r2SCAN+rVV10 predicts that ZrSnSe3S [Pmn21] has a rigidity modulus of 17.0 GPa, a Young modulus of 43.0 GPa, a Poisson's ratio σ of 0.26, a crystallographic density D_x of 5.15 g/cm^3, a bulk modulus (K) of 24.5 GPa and a universal anisotropy index A^U of 3.5.
hybrid DFT (HSE06) predicts that Cu2RhF6 [No. 58] has a magnitude of the largest Cu magnetic moment within atomic spheres of 0.46 μB.